At the rev-vdW-DF2//r2SCAN+rVV10 level, the reaction HfCl4 → HfCl3* + Cl* at a full inhibitor layer of N,N-dimethylaniline (bound by PhNMe2 → C8H10N* + ½ H2; 1.9 per nm²) on clean Ru(0001) (1.57 nm² cell) (remark: not checked against measurements; the inhibitors move aside, over an unknown barrier) shows a reaction energy with the products still adsorbed, referenced to the separated reactants of 0.25 eV.

According to rev-vdW-DF2, the reaction Mo(C6H6)* + O* → Mo(cyclo[CCHCHCHCHCH])* + OH* on Mo(110) (remark: this method puts whole depositions too far uphill) has a reaction energy E_rxn, non-interacting separate adsorbates of 0.73 eV.